Computed values

P21/c-HfO2, in-plane cell vectors of the polar phase's (001) plane scaled by -1% biaxial strain, own orientation of lowest energy | r²SCAN+rVV10 | effective coordination number of Hf 6.7 | mean bond length of Hf 2.116 Å | effective coordination number of O 3.4 | mean bond length of O 2.116 Å